cleavage of the MoS–F bond in gas-phase MoSF was studied in r2SCAN-D4//ωB97X-D3(BJ) (remark: not checked against measurements), where its bond dissociation energy at 0 K equals 5.67 eV.

Within ωB97M-V//ωB97X-D3(BJ), gaseous SiBr3 (name: tribromosilyl radical) is found to have a Br 4p AO contribution to the ionized MO (vertical ionization) of 44 %, a Si 3p AO contribution to the ionized MO (vertical ionization) of 30 %, a Si 3s AO contribution to the ionized MO (vertical ionization) of 22 %, a share of the vertical-ionization hole orbital not accounted for by the isolated atoms' occupied shells of 4 % and a r.m.s. radius of the orbital that loses an electron on vertical ionisation of 2.1 Å.

Within PBEsol ΔSCF on r2SCAN+rVV10 geometries, a Se atom (bonded to 2 H, and to Ni of the surface) of intact adsorbed H2Se on bare NiSi(010), in the setting Pnma, whose b is the shortest axis (coverage 0.89 per nm²) (remark: not checked against measurements; the thin slab distorts; the surface is metastable, as it has a lower form; at best metastable, as a reacted form is lower) is found to have a ΔBE(Se 3d5/2) vs. Se bonded to 2 H in gas-phase H2Se, after adding the work function Φ of the adsorbate-free surface of -1.78 eV.

Within ωB97M-V//r2SCAN+rVV10, an inhibitor layer of butanal (bound by butanal → C4H8O*) on a-Al2O3 with an OH site density of 7.2 sites/nm² (1.11 nm² supercell) (remark: r2SCAN+rVV10 missed its lab check on layers' densities and losses; one patch of a glass that a learned potential made; the slab has a lower form; this layer may not form) is found to have a ΔE per molecule added, θ = 0 → 0.9 nm⁻² of -0.81 eV, a ΔE per molecule added, θ = 0.9 → 1.8 nm⁻² of -0.91 eV, a ΔE per molecule added, θ = 1.8 → 2.7 nm⁻² of -0.47 eV, a ΔE per molecule added, θ = 2.7 → 3.6 nm⁻² of -1.00 eV, a ΔE per molecule added, θ = 3.6 → 4.5 nm⁻² of -1.02 eV and a ΔE per molecule added, θ = 4.5 → 5.4 nm⁻² of 0.60 eV.

the gas-phase reaction Hf(NEtMe)4 → HfH(NEtMe)3 + MeN=CHMe was studied in ωB97M-V//PBE0-D3(BJ) (remark: not checked against measurements), where its heat of reaction at 298 K (ΔH, negative if exothermic) equals 164.9 kJ/mol, its free energy change ΔG for the reaction at 298 K, 1 bar equals 112 kJ/mol, its free energy change ΔG for the reaction at 500 K, 1 bar equals 72 kJ/mol and its free energy change ΔG for the reaction at 700 K, 1 bar equals 32 kJ/mol.

Within rev-vdW-DF2, the reaction NH* → H* + N* on Al-terminated θ-CuAl2(001) (remark: this method missed its lab check) is found to have an activation energy (E_a) relative to the adsorbed reactant state of 1.78 eV.

The reaction OH* + BuPO3H2 → O2P(OH)Bu* + H2O (BuPO3H2 = butylphosphonic acid) on a-HfO2 with an OH site density of 6.7 sites/nm² (1.19 nm² supercell) was studied in ωB97M-V//r2SCAN+rVV10 (remark: r2SCAN+rVV10 missed its lab check on barriers; a higher saddle may lie on the way; a lower path may exist; one patch of a glass that a learned potential made), where its activation barrier relative to the adsorbed state equals 0.07 eV, its E_TS − E(separated reactants) equals -2.08 eV and its highest energy barrier from a minimum lying on the path itself equals 0.17 eV.

Within r2SCAN on HSE06 geometries, a carbon monovacancy (VC) in 4H-silicon carbide in P63mc, #186 (4H polytype, charge +1, spin 1/2, on the quasi-cubic site of C, about Cs symmetry, nucleus: C with 4 Si at 1.85 to 1.90 Å, 1.85 Å from the atom with the most spin, mean of 2 alike) is found to have a ∫(ρ↑ − ρ↓) dV over the atom's Voronoi cell of 0.034 electrons.

the hydrogen–magnesium neutral-atom pair in isolation (μ < 0 if Mg is δ−, lowest-energy electronic solution found) was studied in scalar-relativistic r2SCAN, where its μ(R = 0.25 Å) equals -0.37 D, its μ(R = 0.3 Å) equals -0.40 D, its μ(R = 0.35 Å) equals -0.41 D, its μ(R = 0.4 Å) equals -0.42 D, its μ(R = 0.45 Å) equals -0.43 D and its μ(R = 0.5 Å) equals -0.45 D.

A surface Ru atom (bonded to 9 Ru, and to N of the adsorbate; 0.1 Å above the adsorbate-free surface's top heavy atom) beside intact adsorbed NMe3 on clean (0001) surface of ruthenium (θ = 0.99 nm⁻²) was studied in r2SCAN+rVV10, where its d_min(Ru–Ru) equals 2.63 Å, its Ru-Ru bond length (max) equals 2.73 Å and its Ru–N(ads) bond length equals 2.29 Å.

Within r2SCAN ΔSCF on HSE06 geometries, an Al atom (bonded to 5 O at 1.83 to 1.95 Å; 4.4 Å from the defect's centre; 1.0 Å into the amorphous Al2O3 from the interface) at interstitial H (charge +1; 2.2 Å into the amorphous Al2O3 from the interface) in a stack of amorphous ZrO2 on amorphous Al2O3 (remark: atoms' shifts narrowly missed their lab check; one small model of the interface; includes a wider rearrangement of the stack; the frozen core made Al's shifts 12% off in test molecules) is found to have an Al 2p core-level shift relative to the same atom in the defect-free structure of 0.10 eV.

Within r2SCAN ΔSCF on HSE06 geometries, the mean line of the regular Ga atoms inside the Al0.25Ga0.75N in a stack of Si3N4 on polar-face Al0.25Ga0.75N (remark: one small model of the interface) is found to have a Ga 2p XPS chemical shift relative to the free GaCl3 molecule (solid referred to the valence band edge of Al0.25Ga0.75N, molecule to the vacuum level) of -10.68 eV.

Within B2GP-PLYP-D3(BJ)//ωB97X-D3(BJ), the gas-phase dissociative ionization e⁻ + ZnMe2(PH3) → ZnMe(PH3) + CH3⁺ + 2 e⁻ (remark: not checked against measurements) is found to have a thermochemical threshold at 0 K of 12.86 eV.

Within PBE0-D4//rev-vdW-DF2, the sublimation 1/2 Ga2(C8H15N2)2(Et)4(s) → GaC12H25N2(g) (C8H15N2 has SMILES CCC(C)N=C1CCC[N-]1) (molecular crystal, space group P21/c, Z = 2 in the primitive cell, hypothetical structure based on the Al analogue) (remark: the same calculation in rev-vdW-DF2 missed its lab check on differences between like compounds) is found to have a static sublimation energy without vibrational contributions of 118.0 kJ/mol and an enthalpy of sublimation at 298 K of 112.5 kJ/mol.

Within r2SCAN+rVV10, a surface Zr atom (bonded to 6 O, and to O of the adsorbate; 1.3 Å below the adsorbate-free surface's top heavy atom) beside the adsorbed product of the step O-HfCl3* + H2O → O-HfCl2(OH)* + HCl (earlier: HfCl4 binds at O-H and loses Cl as HCl) on hydroxylated (-111) surface of monoclinic ZrO2 with 4.5 bridging OH groups per nm² (θ = 0.75 nm⁻²) (remark: the product may have lower forms) is found to have a distance from Zr to its nearest bonded O neighbour of 2.08 Å, a longest Zr–O bond of 2.43 Å and a Zr–O(ads) bond length of 2.18 Å.

Si-site As at the commensurate B20 CoSi(001)/TiN(111) heterointerface, Ti-terminated on the TiN side (areal solute density 1/1.15 nm⁻², commensurate 6:15 surface cells, θ = 0°, ε(TiN) = 1.5%, -2.4%) was studied in DFT (r2SCAN) (remark: not checked against measurements; an idealized interface, with no sites tried inside the TiN; the host has moments that may be an artifact; the interface was relaxed in a higher electronic state), where its min E_seg vs. substitutional solute in bulk CoSi (E_seg < 0: segregation favored) equals -0.87 eV.

Within ωB97M-V without VV10//ωB97X-D3(BJ), gaseous SeI4 (name: selenium tetraiodide) is found to have a dipole moment of 2.18 D.

Within PBE0-D3(BJ), the gas-phase reaction CoBr2 + SiH4 → CoHBr + SiH3Br is found to have a magnitude of the imaginary vibrational frequency at the first-order saddle point of 120 cm^-1, a R_TS(Si-H) for bond breaking of 1.763 Å, a R_TS(Co-Br) for bond breaking of 2.395 Å, a transition-state Co-H bond length (bond being formed) of 1.640 Å and a transition-state Br-Si bond length (bond being formed) of 2.493 Å.

Within DFT (r2SCAN), H migration by the interstitial mechanism in TiAl3 in I4/mmm (at the highest saddle for diffusion in three dimensions, H next to 3 Al) is found to have an energy ħω of the lower of the two H modes transverse to the diffusion path (frozen lattice) of 105 meV and an upper local-mode energy ħω_⊥ of hydrogen transverse to the path (frozen host) of 219 meV.

A Zn atom (bonded to 4 O; to 5 O without the defect; 3.78 Å from the defect) at interstitial H (charge -1; as a hydroxyl; nearest metals Zn at 2.3 Å, In at 2.6 Å, Zn at 2.9 Å, In at 2.9 Å and Ga at 2.9 Å) in amorphous InGaZnO4 of low density (5.53 g/cm³) was studied in DFT (r2SCAN) (remark: not checked against measurements; a learned potential made the glass; metals trap two of the electrons, and in HSE06 such forms are almost never as stable as charge +1; without the cell's charged background, about 0.2 eV higher per unit of positive charge; with the core hole its sign may differ), where its initial-state Zn 1s core-level binding energy shift relative to the Zn average in the defect-free film equals 0.12 eV and its initial-state chemical shift of the Zn 1s XPS binding energy from the same atom's defect-free value equals 0.23 eV.

Within rev-vdW-DF2, SiMe3Cl adsorbed on Mo(110), with half a layer of O in threefold hollows (2×1) (not dissociated, surface concentration 0.89E14 cm-2) (remark: at best metastable, as a reacted form is lower in r2SCAN+rVV10) is found to have a length of the shortest adsorbate-to-surface Cl-Mo bond of 2.82 Å.

Within harmonic transition-state theory on optB88-vdW//rev-vdW-DF2, the dissociation of adsorbed CH3CHCCCH2 into adsorbed CH3CCCCH2 and adsorbed H on the Ru/Si-terminated (110) surface of CsCl-type RuSi (remark: the same calculation in rev-vdW-DF2 missed its lab check on barriers) is found to have a decadic logarithm of the forward rate coefficient in s⁻¹ at 200 °C of 1.8, a decadic logarithm of the forward rate coefficient in s⁻¹ at 300 °C of 3.8, a decadic logarithm of the forward rate coefficient in s⁻¹ at 400 °C of 5.2, a log10 of the reverse rate constant in s⁻¹ at 300 °C, per site at unit coverages of 10.7 and a log10 γ at 300 °C, γ = reaction probability per gas-surface collision of 0.0.

the gas-phase reaction SnCp2 → SnCp + Cp was studied in r2SCAN-D4//PBE0-D3(BJ) (remark: not checked against measurements), where its BDE_298 equals 257.5 kJ/mol.

dissociative electron attachment to gas-phase CHF2CHF yielding CHF2CF⁻ + H (parent molecule: 1,2,2-trifluoroethyl radical) was studied in PBE0-D3(BJ)//ωB97X-D3(BJ) (remark: not checked against measurements), where its thermochemical threshold at 0 K equals 2.65 eV.

Within transition-state theory on rev-vdW-DF2//r2SCAN+rVV10, the reaction O-H* + Ru(tmm)(CO)3 → O-Ru(CO)3(tmm·H)* (Ru(tmm)(CO)3 = tricarbonyl(trimethylenemethane)ruthenium) at a full inhibitor layer of acetic acid (bound by AcOH + OH* → C2H3O2* + H2O; 0.7 per nm²) on methylated a-SiO2 representing SiOCH, with surface densities of 2.8 nm⁻² for Si-CH3 and 1.4 nm⁻² for OH (supercell area 1.45 nm², p_gas = 10 Pa) (remark: not checked against measurements; one patch of a glass that a learned potential made; the product can fall back, so it assumes a further step that takes 1 s; the slab may have a lower form; with estimated vibrations) is found to have a log10 of the site-normalized net reaction rate in s⁻¹ at 150 °C, with competing channels neglected of -29.0, a log10 of the site-normalized net reaction rate in s⁻¹ at 250 °C, with competing channels neglected of -26.1 and a log10 of the site-normalized net reaction rate in s⁻¹ at 350 °C, with competing channels neglected of -24.2.

Within r2SCAN+rVV10, perovskite-structured KNbO3 ((001) film, 0% epitaxial strain, R3m structure) (remark: not checked against measurements) is found to have an O contribution to the valence band maximum of 1, a niobium character of the conduction-band-edge states of 0.84 and an oxygen character of the conduction-band-edge states of 0.15.

Within LAK, F interstitial in an Ru(0001)-electroded amorphous HfO2 stack (within the electrode, d = 2.7 Å from interface 1, 10.5×10¹³ cm^-2) (remark: one site in one model) is found to have a net atomic charge of F from Bader analysis of -0.76 e.

Within DFT (LDA), S-doped rutile TiO2 (1 S replacing O in 8 formula units) (stress-free, space group Cm, the ideal rutile cell's axes a ≤ b) (remark: the same calculation in PBEsol on the r2SCAN+rVV10 structure missed its lab check) is found to have a high-frequency dielectric constant along a of 7.88, a high-frequency dielectric constant along b of 7.85 and an electronic (ion-clamped) permittivity along c of 9.78.

anatase TiO2 with 2 Al for Ti and 2 Sb for Ti in 8 formula units (lowest arrangement found, stress-free, space group C2/m) was studied in r2SCAN+rVV10 (remark: not checked against measurements), where its mean Ti–X distance (X = bonded atom) equals 1.947 Å, its ECN of Ti equals 5.9, its mean Al–X distance (X = bonded atom) equals 1.903 Å, its ECN of Al equals 5.9, its mean Sb–X distance (X = bonded atom) equals 1.972 Å and its ECN of Sb equals 6.

COOH(a) → CO2(a) + H(a) on the Al-terminated (100) face of RuAl was studied in r2SCAN+rVV10//rev-vdW-DF2 (remark: not checked against measurements), where its ΔE_rxn (species adsorbed separately) equals -0.68 eV.

Within a collision-limit estimate on r2SCAN-D4//PBE0-D3(BJ), the gas-phase reaction V(NH2)4 → V(NH2)3 + NH2 (remark: not checked against measurements) is found to have an upper-limit estimate of log10(k_∞ / s⁻¹) at T = 200 °C of -17.2, an upper-limit estimate of log10(k_∞ / s⁻¹) at T = 300 °C of -10.8 and an upper-limit estimate of log10(k_∞ / s⁻¹) at T = 400 °C of -6.4.

A hydrogen interstitial defect (H_i) in zinc-blende GeSi in F-43m, #216 (ordered approximant, net defect charge +1 e, 1×10²⁶ defects/m³, e-ph scattering omitted) was studied in PBEsol (partly with r2SCAN force constants) + T-matrix and Boltzmann transport (remark: the same calculation in r2SCAN missed its lab check on dopants that give free carriers; the real, disordered material conducts heat much less well; rough, as an atom is too loosely held to be harmonic), where its κ_L (300 K, massless defect, IFC perturbation only) equals 67.8 W/m-K.